Computed values

Task: estimate the rev-vdW-DF2 result for PdV2 (Fmmm).
Answer: average volume per atom 13.7 Å³/atom